* diffusion of the pair of substitutional As and a vacancy on Si sites along the (114)[1-10] symmetric tilt grain boundary in C11b MoSi2: DFT (r2SCAN) (remark: not checked against measurements) migration energy along [1-10] 2.26 eV, migration energy along [22-1] 3.24 eV, excess migration barrier over bulk for the easiest direction 1.35 eV, migration barrier in the easiest direction minus the bulk's, plus the segregation energy -1.01 eV
* an N vacancy near the interface of Si3N4 on GaN(1-100), 1.6 Å into the GaN from interface 2, at a site bonded to 4 Ga: TASK (remark: one site in one model; not converged with the cell's size; the same calculation in HSE06 missed its lab check) (+3/+1) charge transition level above the VBM of GaN 0.30 eV
* gas-phase dissociative electron attachment e⁻ + WO2(NEt2)2 → WO2(NEt2)⁻ + NEt2: ωB97M-V//ωB97X-D3(BJ) (remark: not checked against measurements) thermochemical threshold at 0 K 2.04 eV
* baddeleyite (zirconia), defect pair of a Nb substitutional on Zr and a H interstitial, charge +1, spin 1/2, about C1 symmetry, nucleus: O with 1 Nb at 2.15 Å and 3 Zr at 2.17 to 2.28 Å, 2.15 Å from the atom with the most spin: PBEsol on HSE06 geometries isotropic part of the ¹⁷O hyperfine tensor -0.40 MHz, ¹⁷O dipolar hyperfine coupling T (A∥ = a$_{iso}$ + 2T) -3.06 MHz, electric quadrupole interaction constant eQV_zz/h of O-17 1.08 MHz, Voronoi atomic spin population ρ 0.024 electrons
* interstitial Cl in amorphous InGaZnO4, mean over sites: HSE06 (relaxed in HSE06) (remark: a learned potential made the glass; not checked against measurements; a lower hop is often missed; one hop doesn't show how mobile it is) lowest single-hop migration barrier of Cl, charge -1 1.21 eV
* β-silicon nitride, defect pair of a C substitutional on Si and a Ti substitutional on Si, charge -3, spin 1/2, about C1 symmetry, nucleus: N with 2 Si at 1.67 Å and 1 Ti at 2.04 Å, 2.04 Å from the atom with the most spin: r2SCAN on HSE06 geometries ¹⁴N NQCC 1.16 MHz, Voronoi atomic spin population ρ 0.015 electrons
* parallel bilayer of CdI2-type ZnBr2 on HfSe2 midway between AbC AbC and AbC BcA stacking, sites lettered from the bottom, anions in capitals, strained to a common lattice: HSE06-D3(BJ) on r2SCAN+rVV10 geometries (remark: not checked against measurements; sensitive to the layer spacing, which this method didn't relax) interlayer sliding energy measured from the AbC AbC registry 23.80 meV per unit cell
* dissociation of adsorbed HI into adsorbed H and I on Rh(111) with 9.9 preadsorbed CO per nm², 1.01 nm² cell: harmonic transition-state theory on RPBE//rev-vdW-DF2 log10 of the reverse rate coefficient in s⁻¹ per surface site at 300 °C, for unit coverages of the reacting species -0.4